When Al$_{3}$PAs$_{2}$ (No. 9) is calculated with WC, the computed band gap is 1.34 eV.
We ran PBE on Si5C4Ge (I-4) (+1% biaxial strain in the (001) plane) and found that its lattice constant a is 7.345 Å, its lattice constant c is 4.594 Å, its density is 3.499 g/cm³, its mean distance to the nearest neighbour is 1.970 Å, its shortest distance from Ge to its first shell of neighbours is 2.277 Å and its longest distance from Ge to its first shell of neighbours is 2.277 Å.
When the copper cadmium phosphide Cu$_{2}$Cd$_{3}$P$_{10}$ (No. 160) (+1% axial strain in the [1$\bar{1}$00] direction) is calculated with WC, the computed smallest direct gap is 0.973 eV.
We ran PBEsol on the nickel aluminum germanide Ni$_{7}$Al$_{2}$Ge$_{2}$ (No. 187) (-1.5% (0001) biaxial strain) and found that its density of states within about 0.4 eV of the Fermi level is 0.494 states/eV per atom, its energy relative to the unstrained cell is 7.689 meV/atom and its mean in-plane stress, positive in tension is -7.032 GPa.